Calculated properties

GFN1-xTB (tight binding) predicts that Ge5Si2C [P3m1, no. 156] (remark: without LO-TO splitting) has a highest optical phonon frequency at Γ of 693 1/cm. r²SCAN gives intermetallic SrCu3Ga [I4mm, no. 107] (remark: without LO-TO splitting) a highest optical phonon frequency at Γ of 209 1/cm. GGA-PBEsol gives the zirconium niobium molybdenum nitride Zr3Nb2MoN6 [P3m1, no. 156] (remark: without LO-TO splitting) a highest optical phonon frequency at Γ of 646 1/cm. GGA-PBEsol gives Nb3C2P [P63/mmc] (remark: without LO-TO splitting) a highest optical phonon frequency at Γ of 619 1/cm. GGA-PBEsol predicts that CaPt2B2C [I4/mmm, no. 139] (remark: without LO-TO splitting) has a highest optical phonon frequency at Γ of 1363 1/cm. GGA-PBEsol gives Cs4Mg2Pb2As3P [Fmm2, no. 42] (in the Cs4Mg2Cd2As3P lattice) (remark: without LO-TO splitting) a highest optical phonon frequency at Γ of 237 1/cm. HSE predicts that the rhenium nickel boride ReNiB2 [Amm2, no. 38] (remark: without LO-TO splitting) has a highest optical phonon frequency at Γ of 697 1/cm. HSE gives intermetallic NiRu3Cu8 [P-3m1, no. 164] (in the Co3NiCu8 lattice) (remark: without LO-TO splitting) a highest optical phonon frequency at Γ of 256 1/cm. r²SCAN+D3(BJ) predicts that the titanium tin selenide TiSn2Se6 [C2/m, no. 12] (under uniaxial strain of -1.2% in the [010] direction) (remark: without LO-TO splitting) has a highest optical phonon frequency at Γ of 275 1/cm. r²SCAN predicts that cubic antiperovskite Mn3AgN (remark: not the ground state; without LO-TO splitting) has a highest optical phonon frequency at Γ of 588 1/cm. r²SCAN gives the magnesium cadmium mercury telluride MgCdHg4Te6 [P3m1, no. 156] (+1.5% (0001) biaxial strain, out-of-plane dimension fixed) (remark: without LO-TO splitting) a highest optical phonon frequency at Γ of 247 1/cm. PET-MAD-S 1.6 (machine-learned potential) gives the potassium tantalum fluoride KTaF6 [Fm-3m, no. 225] (remark: without LO-TO splitting) a highest optical phonon frequency at Γ of 683 1/cm.